{"compound": "ThAu", "space_group": "Cmcm", "method": "LDA+U", "density of states within about 0.4 eV of the Fermi energy [states/eV per atom]": 0.987}
{"compound": "CoNiSi2Ge2", "space_group": "P4mm", "system": "1/1 superlattice", "method": "revPBE", "density of states within about 0.4 eV of the Fermi energy [states/eV per atom]": 0.259}
{"compound": "TiPtGe2", "space_group": "Pmn2_1", "method": "WC", "density of states within about 0.4 eV of the Fermi energy [states/eV per atom]": 0.457}
{"compound": "HfTiN2", "space_group": "P-3m1", "method": "DFT (PBE)", "density of states within about 0.4 eV of the Fermi energy [states/eV per atom]": 0.433}
{"compound": "CuPt-ordered GaAs0.5Sb0.5", "space_group": "R3m", "method": "AM05", "density of states within about 0.4 eV of the Fermi energy [states/eV per atom]": 0.029}
{"compound": "SrTl2", "space_group": "P63/mmc", "method": "PW91+U", "density of states within about 0.4 eV of the Fermi energy [states/eV per atom]": 0.293}
{"compound": "ZrNbHfCN2", "space_group": "P4/mmm", "system": "1 + 1 superlattice", "method": "DFT-LDA", "density of states within about 0.4 eV of the Fermi energy [states/eV per atom]": 0.335}
{"compound": "Fe2CoNiB4", "space_group": "Pm", "system": "2/2 superlattice", "method": "DFT (PBE)", "density of states within about 0.4 eV of the Fermi energy [states/eV per atom]": 0.589, "largest local magnetic moment (spin contribution) [μ_B]": 0.911}
{"compound": "TiMo2RuCN", "space_group": "Imm2", "system": "1/1 superlattice", "method": "DFT (PBEsol)", "density of states within about 0.4 eV of the Fermi energy [states/eV per atom]": 0.561}
{"compound": "A15 Mo3Si", "space_group": "Pm-3n", "method": "DFT-LDA", "density of states within about 0.4 eV of the Fermi energy [states/eV per atom]": 0.441}
{"compound": "NbWSeSTe2", "space_group": "P3m1", "system": "1/1 superlattice", "method": "DFT (PBE)", "remark": "doubtful", "density of states within about 0.4 eV of the Fermi energy [states/eV per atom]": 0.465}
{"compound": "Cd4SSe2Te", "space_group": "Pmmm", "method": "DFT (r2SCAN)", "density of states within about 0.4 eV of the Fermi energy [states/eV per atom]": 0.158}
{"compound": "TaVC", "space_group": "P3m1", "method": "DFT (PBE)", "density of states within about 0.4 eV of the Fermi energy [states/eV per atom]": 0.512}
{"compound": "Ta2NbN3", "space_group": "P-62m", "method": "DFT (PBE)", "density of states within about 0.4 eV of the Fermi energy [states/eV per atom]": 0.077}
{"compound": "CuAgPdSn", "space_group": "P21", "system": "2 + 2 superlattice", "method": "DFT (PBEsol)", "density of states within about 0.4 eV of the Fermi energy [states/eV per atom]": 0.350}
{"compound": "Ta2VN3", "space_group": "P-6", "method": "DFT (r2SCAN)", "remark": "doubtful", "density of states within about 0.4 eV of the Fermi energy [states/eV per atom]": 0.189}